First-principles data

Crystal & Symmetry & Theory & Remark & ω_max(Γ) [cm-1] \\
\hline
NaPbSb & P4/nmm & PET-OMat-S (machine-learned potential) & without LO-TO splitting & 142 \\
In4GaP4As & I-4m2 & DFT-PBEsol & without LO-TO splitting & 334 \\